| Compound | Space group | System | Method | Remark | Result |
|---|---|---|---|---|---|
| SnLiCsF6 | P312, #149 | on the lattice of CsLiTiF6 | HSE06+BSE | - | binding energy of the lowest direct exciton 2.880 eV; energy of the lowest bright exciton 5.628 eV; refractive index at 589 nm with excitons 1.516 |
| InSeO3F | P21/m, #11 | - | DFT-PBEsol | - | electron effective mass 0.59 electron masses |
| InB4As5 | Imm2, #44 | - | HISS+SOC | - | computed band gap 0.7 eV |
| MoReS3Te | P3m1, #156 | at 1.5 GPa | r2SCAN+D3(BJ) | - | change in volume -2.768 % |
| Cs3Cu3As2 | R-3m | - | r2SCAN+rVV10 | - | formation energy -0.4 eV per atom |
| GaAlNb2Zr2 | Cmcm, #63 | - | DFT-PBEsol | doubtful: the cell and its end members may not have kept one structure | energy of mixing from ZrNbGa and ZrNbAl in the I4/mmm structure 2.021 meV/atom |
| AuSrP | P-6m2, #187 | - | MS-PBEl | - | density of states within about 0.2 eV of the Fermi level 0.273 states/eV per atom; mean Fermi velocity 3.953 10⁵ m/s |
| Co4FeZr | F-43m, #216 | - | DFT (r2SCAN) | - | density 8.315 g/cm³; mean distance to the nearest neighbour 2.515 Å; lattice constant a 6.737 Å; mean distance from Co to its 6 nearest neighbours 2.382 Å; mean distance from Fe to its 6 nearest neighbours 2.792 Å |